Calculated properties

At the SOGGA level, the (10-10) surface of Sc3Zn4Si2 (P-62m) (5.6 Å film) shows a N(E) within ~0.2 eV of E$_F$ of 0.487 states/eV per atom.
At the r²SCAN level, the (311) surface of VPt$_3$ (#221) (4.7 Å film) shows a N(E) within ~0.2 eV of E$_F$ of 0.814 states/eV per atom, a spin polarisation near the Fermi level of 34.65 % and a maximum site-projected spin moment of 1.451 μ_B.
At the GGA-PBEsol level, the (11-20) surface of BaGa (P63/mmc) (14.0 Å film) (remark: doubtful) shows a N(E) within ~0.2 eV of E$_F$ of 1.069 states/eV per atom.
At the DFT-LDA level, the (100) surface of CaIr$_2$SiGe (#129) (4.1 Å film) shows a N(E) within ~0.2 eV of E$_F$ of 0.526 states/eV per atom.
At the HISS level, the (001) surface of Ni$_2$Cu$_{13}$ (#2) (13.9 Å film) shows a N(E) within ~0.2 eV of E$_F$ of 0.251 states/eV per atom.
According to SCAN+rVV10, the (11-20) surface of PdNiAuIn$_2$ (#156) (8.7 Å film) (remark: doubtful) has a N(E) within ~0.2 eV of E$_F$ of 0.498 states/eV per atom.
According to DFT-LDA, CaLa$_2$Ni$_4$Ga$_2$ (#12) has a N(E) within ~0.2 eV of E$_F$ of 0.649 states/eV per atom.
According to HSEsol+SOC, a slab cut parallel to the (10-10) plane of Hf$_2$AlB$_6$ (about 9 Å thick ({11-20} on the underlying hexagonal axes), with Nb for the outermost Hf) has a N(E) within ~0.2 eV of E$_F$ of 0.251 states/eV per atom.
At the r²SCAN level, the (100) surface of MgLaY (#107) (3.7 Å film) shows a N(E) within ~0.2 eV of E$_F$ of 1.985 states/eV per atom.
At the HSE level, the (100) surface of Sr$_2$CuFeO$_3$S (#129) (3.8 Å film) shows a N(E) within ~0.2 eV of E$_F$ of 0.173 states/eV per atom, a spin polarisation near the Fermi level of -97.40 % and a maximum site-projected spin moment of 3.856 μ_B.
At the MVS level, Pd2Au2Bi (P4/mbm) shows a N(E) within ~0.2 eV of E$_F$ of 0.445 states/eV per atom.
According to HSE, the (0001) surface of Pt$_2$NiCu$_9$ (#164) (12.5 Å film) has a N(E) within ~0.2 eV of E$_F$ of 0.223 states/eV per atom.
At the GGA-PBEsol level, the (001) surface of MoIr$_2$ (#63) (10.9 Å film) shows a N(E) within ~0.2 eV of E$_F$ of 0.895 states/eV per atom.
According to HSE, a (311) film of Ag (about 10 Å thick, with Pt for the outermost Ag) has a N(E) within ~0.2 eV of E$_F$ of 0.306 states/eV per atom.
At the HSE level, the (110) surface of CaMgYZn (#216) (5.2 Å film) shows a N(E) within ~0.2 eV of E$_F$ of 0.506 states/eV per atom.
At the HISS level, a slab cut parallel to the (10-10) plane of RhPdAs (about 11 Å thick (on the ordered crystal's own axes), with Cu for the outermost Pd) shows a N(E) within ~0.2 eV of E$_F$ of 0.220 states/eV per atom.